r²SCAN predicts that ordered AlSb0.75As0.25 in No. 166 (at p = 1.5 GPa) has a D(E) averaged from about 0.2 eV below to about 0.2 eV above EF of 0.389 states/eV per atom. r²SCAN predicts that As2CoLaNi in No. 119 (remark: doubtful: it relaxed to a cell whose proportions differ from the given one's by over 8%) has a D(E) averaged from about 0.2 eV below to about 0.2 eV above EF of 0.446 states/eV per atom, a spin polarization near EF of 1.19 % and a maximum local spin moment of 1.406 Bohr magnetons. HSE12s gives Al4Se3S2 in C2/m a D(E) averaged from about 0.2 eV below to about 0.2 eV above EF of 0.213 states/eV per atom. r²SCAN predicts that Al3Mn2Ni in No. 123 has a D(E) averaged from about 0.2 eV below to about 0.2 eV above EF of 0.438 states/eV per atom, a spin polarization near EF of -12.50 % and a maximum local spin moment of 2.892 Bohr magnetons.